Nb6CP5 (P2/m) (at 6 GPa) was studied in CHGNet 0.3.0 (machine-learned potential), where its V/N equals 15.0 Å³ per atom.